Formula & Case & Method & ¹⁷O hyperfine coupling (A$_{xx}$ + A$_{yy}$ + A$_{zz}$)/3 [MHz] & Anisotropic ¹⁷O hyperfine coupling constant b (A∥ = a + 2b) [MHz] & ¹⁷O NQCC [MHz] & Voronoi spin population of the atom [electrons] \\
\hline
monoclinic HfO$_2$ & Ti in an interstitial position, charge -1, spin 1/2, about C1 symmetry, nucleus: O with 1 Ti at 2.15 Å and 4 Hf at 2.15 to 2.27 Å, 2.15 Å from the atom with the most spin & PBEsol on HSE06 geometries & -11.2 & -0.56 & 1.44 & 0.006 \\